Simulation summary

When Mn12Al14Pb3 (P4/mmm) is calculated with r2SCAN meta-GGA, the largest local moment is 3.17 Bohr magnetons, the volume magnetization μ0M is 0.00 T, the absolute spin polarisation at the Fermi level is 0.00 % and the E(lowest non-FM order) − E(FM) is -28 meV per magnetic atom.

When KGe2(AsO4)3 (R-3, No. 148) is calculated with DFT (PBEsol), the mass density is 4.32 g/cm³ and the formation energy with respect to competing phases is 30 meV atom⁻¹.

When MgAl2GeAs4 (Pmn21) is calculated with HSE06 hybrid DFT, the calculated electronic band gap is 1.68 eV.

When AcO (P3m1, No. 156) is calculated with r2SCAN+rVV10, the mass density is 8.89 g/cm³, the cohesive energy per atom is 6.34 eV per atom and the density of states at the Fermi energy is 0.154 per eV per atom.

We ran RPBE on LuIr4B4 (10-1) (P2/c, No. 13) and found that its C adsorption energy (RPBE) is 2.46 eV.

We ran r2SCAN meta-GGA on NiAs-type CoSb (P63/mmc) and found that its shear modulus is 75 GPa and its elastic modulus (E) is 185 GPa.

When Al2SnO4 (Ama2) is calculated with r2SCANh, the average volume per atom is 14.0 Å^3/atom.

When KLa2Te3 (P-3m1) is calculated with r2SCAN+rVV10, the average volume per atom is 36.6 Å^3/atom.

We ran r2SCAN meta-GGA on Sr4PdO5 (I4/m, No. 87) and found that its shear modulus is 53 GPa and its elastic modulus (E) is 136 GPa.

We ran r2SCAN+U+rVV10 on the (10-1) surface of TiF4 (P1) and found that its surface energy is 0.29 J/m2.

We ran HSEsol on WBSe3 (R3m, No. 160) and found that its calculated smallest direct band-gap energy Eg,dir is 2.21 eV, its calculated energy gap including spin-orbit interaction is 1.62 eV, its mass density is 7.55 g/cm³ and its formation energy with respect to competing phases is 8 meV atom⁻¹.

We ran r2SCAN meta-GGA on LiZn2GaO4 (Pmn21, No. 31) and found that its energy gain upon hole self-trapping is 0.03 eV and its self-trapped hole level depth is 0.82 eV.